Simulation summary

At the r2SCAN level, the silver copper gallium oxide Ag$_{2}$Cu$_{2}$Ga$_{6}$O$_{9}$ (space group P2$_{1}$/m) (wavelength: 633, thickness: 10) shows a redness (a*) of 25, a CIE b* of 36, a CIELAB chroma of 44, a solar absorptivity of a planar surface of 47 %, a visible light transmission (VLT) at 10 nm film thickness of 83 % and a hyperbolic bandwidth of 0.57 eV.